| Formula | Space group | Case | Functional | Calculated band gap [eV] |
|---|---|---|---|---|
| Au3InSb | P-6m2 | - | HSE06 | 0.0 |
| SnSi3CGe3 | Pm | - | HSE06 | 0.0 |
| rocksalt HfC | - | +3% (111) biaxial strain, out-of-plane dimension fixed | GW (G0W0 from PBE) | 0.0 |
| NiAu2Ga | Pmmm | - | PBEsol | 0.0 |
| YTiB4 | Immm | lattice parameters set to YZrB4 values | r2SCAN | 0.0 |
| CaPtPb2O6 | Cmmm | uniaxial strain ∥ [100]: +3% | HSE06 | 0.0 |
| Nb2Ni3Pt | C2 | - | r2SCAN | 0.0 |
| GaAlPSb | P-4m2 | under an applied pressure of 1.5 GPa | HSE06 | 1.1 |